Simulation summary

[r2SCAN+U] Na3Mn2SbO6 (C2/m): calculated band gap = 1.81 eV
[HSE06] ZrVO4 (P2/c): calculated band gap = 2.91 eV